orthorhombic intermetallic PtAgCuAl in Pmmm was studied in DFT (PBEsol), where its enthalpy of formation equals -0.37 eV/atom.